First-principles data

formula & symmetry & case & functional & computed energy gap [eV] \\
\hline
LuYMgO4 & I4mm & - & LDA & 3.21 \\
Sb8Se6Te5S & - & sheet & HSE06@PBE & 0.90 \\